Computed values

* monazite-type bismuth orthophosphate (P21/c, no. 14), C incorporated on the O sublattice, atomic position 4e: 0.35, 0.6, 0.04: r²SCAN with HSE06 band edges (remark: further charges may be stable) zero-phonon transition energy for hole capture by the q = -1 defect 2.74 eV, Franck-Condon shift dFC for capture of a hole by a center of charge -1 1.95 eV, avg. phonon energy (h⁺ capture at q = -1) 32 meV, lower bound on the Huang–Rhys factor S for hole capture in charge state -1 61.4, classical barrier for nonradiative hole capture in charge state -1 0.08 eV
* SbAs3Se6 (P21/m), Sn on As's site, site 2e at 0.91 0.25 0.15: r²SCAN+rVV10 with HSE06 band edges number of unpaired electrons (q = 0) 1, number of unpaired electrons (q = -1) 0.00